DFT results

Within DFT-r2SCAN, RbAuCl₄ (rubidium tetrachloroaurate) [C2/c] is found to have a net magnetization of 0.00 μB per atom.
Ca₂CrWO₆ [C2/m] was studied in DFT-r2SCAN, where its maximum atomic magnetic moment μ_max equals 2.18 μB, its μ_0M equals 0.21 T, its magnitude of the spin polarisation P at the Fermi energy equals 100 % and its energy gain of the FM state over the most stable alternative spin configuration equals 67 meV per magnetic atom.
Rb₃Fe₂Cl₈ [Amm2] was studied in r2SCAN+U+rVV10, where its crystal density equals 2.81 g cm⁻³.
Within r2SCAN+rVV10, LaYS₄ [Aea2] is found to have a crystal density of 4.69 g cm⁻³, a cohesive energy E_c of 5.49 eV per atom and a density of states at the Fermi level of 0.04 per eV per atom.